When Ge2 Hf1 O8 Sn1 in C2/m is calculated with PBEsol, the effective mass of electrons is 0.28 m0.